Computed values

Calculations on AuGaTe2 (P-4m2, No. 115) with r2SCAN+rVV10 yield a magnetization M of 0.0 μB per atom.